{"formula": "α-cristobalite SiO2(101) with a single-silanol density of 4.9 nm⁻²", "case": "band of the free O-H stretch of hydrogen-bonded OH2 bonded to Mg (one mode per cell) at the reacting site before the step Mg-O-H* + Hf(NMe2)4 → Mg-O-Hf(NMe2)3* + HNMe2 (earlier: MgCp2 binds at O-H and loses Cp as CpH, then H2O replaces the grafted group's Cp with OH, releasing CpH), 1.6 nm² cell", "xc": "r2SCAN+rVV10", "remark": "such values missed their lab check in r2SCAN+rVV10; other bonds also changed, which the equation doesn't show; rough for a hydrogen-bonded group", "0→1 transition wavenumber (Morse oscillator estimate) [1/cm]": 3648}
{"formula": "sphalerite-type ZnS(110) with a 2:1 mix of molecular and dissociated (SH + H) H2S, totaling one molecule per surface Zn", "case": "band of the less bonded S-H stretch of hydrogen-bonded SH2 bonded to Zn (the higher in wavenumber of 2 such; one mode per cell) at the reacting site after the step S-H* + SiMe3(NMe2) → S-SiMe3* + HNMe2, 1.2 nm² cell", "xc": "r2SCAN+rVV10", "remark": "the product may have lower forms; rough for a hydrogen-bonded group", "0→1 transition wavenumber (Morse oscillator estimate) [1/cm]": 2367}
{"formula": "OH-terminated α-Al2O3(0001) with 15.3 bridging OH nm⁻²", "case": "band of the O-H stretch of weakly hydrogen-bonded OH bonded to two Al (the higher in wavenumber of 2 such; one mode per cell) at the reacting site before the step O-SiMe3* + Al2Me6 → O-Al2Me5* + SiMe4 (earlier: SiMe3(NMe2) binds at O-H and loses NMe2 as HNMe2), 1.4 nm² cell", "xc": "r2SCAN+rVV10", "remark": "such values missed their lab check in r2SCAN+rVV10; rough for a hydrogen-bonded group", "0→1 transition wavenumber (Morse oscillator estimate) [1/cm]": 3699}
{"formula": "hydroxylated hexagonal La2O3(0001), with 10.0 OH per nm²", "case": "band of the O-H stretch of weakly hydrogen-bonded OH bonded to three La (the lower in wavenumber of 2 such; one mode per cell), 1.2 nm² cell", "xc": "r2SCAN+rVV10", "remark": "such values missed their lab check in r2SCAN+rVV10; one of several forms of this termination; rough for a hydrogen-bonded group", "0→1 transition wavenumber (Morse oscillator estimate) [1/cm]": 3527}
{"formula": "a-Si3N4 with NH2 and NH surface densities of 4.3 and 4.3 nm⁻²", "case": "band of the antisymmetric N-H stretch of weakly hydrogen-bonded NH2 bonded to Si (one mode per cell) at the reacting site after the step N-H* + HfCl4 → N-HfCl3* + HCl, 1.2 nm² cell", "xc": "r2SCAN+rVV10", "remark": "such values missed their lab check in r2SCAN+rVV10; one small patch, and a learned potential made the glass; the product may have lower forms; rough for a hydrogen-bonded group", "0→1 transition wavenumber (Morse oscillator estimate) [1/cm]": 3414}
{"formula": "NH2/H-terminated AlN(10-10) (one NH2 on each surface Al, one H on each surface N)", "case": "band of the antisymmetric N-H stretch of hydrogen-bonded NH2 bonded to Al (one mode per cell) at the reacting site before the step N-H* + N-Hf(NH2)3* → (N)2Hf(NH2)2* + NH3 (earlier: HfCl4 binds at N-H and loses Cl as HCl, then NH3 replaces the grafted group's Cl with NH2, releasing HCl (three times)), 0.9 nm² cell", "xc": "r2SCAN+rVV10", "remark": "rough for a hydrogen-bonded group", "0→1 transition wavenumber (Morse oscillator estimate) [1/cm]": 3365}